First-principles data

- clean Co(0001) compared with amorphous SiO$_{2}$ with an OH density of 4.1 nm⁻², initial uptake of bis(cyclopentadienyl)cobalt with no inhibitor, precursor pressure at the surface 10 Pa: transition-state theory on optB88-vdW//r²SCAN+rVV10 (no better than guessing on published processes) (remark: r2SCAN+rVV10 missed its lab check on sticking probabilities; first steps on ideal surfaces, not a film's selectivity; one patch of a glass that a learned potential made; the slab has a lower form; this approach missed its lab check on selectivity; uptake on Co(0001) may be too high) orders of magnitude by which uptake on Co(0001) is faster than on SiO$_{2}$ at 150 °C 7.1, orders of magnitude by which uptake on Co(0001) is faster than on SiO$_{2}$ at 250 °C 5.6, orders of magnitude by which uptake on Co(0001) is faster than on SiO$_{2}$ at 350 °C 4.6